Simulation summary

- near-interface In_Si in an a-SiO₂/a-InGaZnO₄ stack, at a depth of 0.2 Å in amorphous SiO₂ from interface 1, 4-fold coordinated by O: DFT-r2SCAN (remark: one site in one model; the same calculation in HSE06 missed its lab check) trap energy ET − EV for the 0/-1 transition, with respect to the a-InGaZnO₄ valence band 0.36 eV